{"formula": "SrRh₂Ga₂", "sg": "P4/nmm, tetragonal", "case": "(100) slab, 6.5 Å thick film", "xc": "optB88-vdW", "remark": "doubtful: it includes the strain energy of another functional's geometry", "surface energy σ [J/m^2]": 1.26}